First-principles data

* Al2SnTe [I-42d]: DFT (PBEsol) elastic constant C33 67.84 GPa, elastic constant C44 29.27 GPa, highest zone-centre vibration of the computed cell 333.7 cm⁻¹, Poisson's ratio (Hill average) 0.282, longitudinal speed of sound in a polycrystal 4.289 km/s, transverse speed of sound in a polycrystal 2.361 km/s
* RhNi$_3$Se$_8$ [P$\bar{3}$m1]: rVV10 elastic constant C33 64.86 GPa, elastic constant C44 13.50 GPa, Poisson's ratio (Hill average) 0.317
* Ba$_2$Sr$_2$Se$_3$Te [I4/mmm]: DFT (PBEsol) elastic constant C33 98.12 GPa, elastic constant C44 16.19 GPa, highest zone-centre vibration of the computed cell 151.2 cm⁻¹, energy of mixing from Ba4Se3Te and Sr4Se3Te in the I4/mmm structure 36.47 meV/atom, Poisson's ratio (Hill average) 0.253, longitudinal speed of sound in a polycrystal 3.809 km/s
* LaNi$_2$In [P6$_3$/mmc]: DFT (PBEsol) elastic constant C33 90.04 GPa, elastic constant C44 32.03 GPa, Poisson's ratio (Hill average) 0.308, longitudinal speed of sound in a polycrystal 3.832 km/s, transverse speed of sound in a polycrystal 2.016 km/s, elastic Debye temperature 250.2 K
* Ti$_3$NbFe$_2$ [P4/mmm]: DFT (PBEsol) elastic constant C33 247.3 GPa, elastic constant C44 72.34 GPa, Poisson's ratio (Hill average) 0.332, longitudinal speed of sound in a polycrystal 6.282 km/s, transverse speed of sound in a polycrystal 3.151 km/s, elastic Debye temperature 437.1 K
* W5Ir4Ni [P4/mmm]: DFT (PBEsol) elastic constant C33 543.1 GPa, elastic constant C44 232.6 GPa, Poisson's ratio (Hill average) 0.272, longitudinal speed of sound in a polycrystal 5.426 km/s, transverse speed of sound in a polycrystal 3.039 km/s, elastic Debye temperature 414.1 K
* Zr2Co [I4/mcm]: DFT (PBEsol) elastic constant C33 148.3 GPa, elastic constant C44 27.73 GPa, Poisson's ratio (Hill average) 0.398
* BaSr2CaSb2O [I4mm]: DFT (r2SCAN) elastic constant C33 45.87 GPa, elastic constant C44 21.11 GPa, energy of mixing from BaSr3Sb2O and BaCa3Sb2O in the I4mm structure 47.96 meV/atom, Poisson's ratio (Hill average) 0.231, longitudinal speed of sound in a polycrystal 3.852 km/s, transverse speed of sound in a polycrystal 2.278 km/s